tetragonal LaCeSi (I4/mmm)
functional: r2SCAN
interband ε_2 at 0.5 eV: 64
interband ε_2 at 0.75 eV: 34
interband ε_2 at 1 eV: 35
interband ε_2 at 1.25 eV: 28
interband ε_2 at 1.5 eV: 25
interband ε_2 at 2 eV: 19